With r2SCAN with HSE06 band edges, we obtain for N on O's site in BaTiO3 (C2221) (site 8c at 0.25 0.08 0.08) (remark: further charges may be stable) a transition level above valence band (+3/+2) of 1.12 eV, a transition level below conduction band (+3/+2) of 2.48 eV, a transition level above valence band (+2/-1) of 1.45 eV and a transition level below conduction band (+2/-1) of 2.15 eV. With r2SCAN with HSE06 band edges, we obtain for the P vacancy (VP) in B3 aluminium phosphide a transition level above valence band (+3/+2) of 0.45 eV, a transition level below conduction band (+3/+2) of 1.84 eV, a transition level above valence band (+2/+1) of 0.45 eV, a transition level below conduction band (+2/+1) of 1.84 eV, a transition level above valence band (+1/0) of 1.80 eV and a transition level below conduction band (+1/0) of 0.49 eV. With PBE0, we obtain for a pair made of a Sr-on-Hf substitution and an Y-on-Hf substitution (SrHf–YHf) in monoclinic hafnium dioxide (#14) (remark: the host may rearrange around Sr_Hf–Y_Hf(-1)) a transition level above valence band (-1/-3) of 2.00 eV. With HSE06, we obtain for the Ag self-interstitial (Ag$_\text{i}$) in chalcopyrite AGS (#122) a transition level above valence band (+1/0) of 2.22 eV and a transition level below conduction band (+1/0) of 0.03 eV.